Calculated properties

Within PBEsol, Ga₂Hf₃Rh₆Zn [Immm, no. 71] (remark: doubtful: the cell and its end members may not have kept one structure) is found to have a mixing energy relative to HfRh₂Zn and HfRh₂Ga in the Fm3̄m structure of -1.273 meV/atom.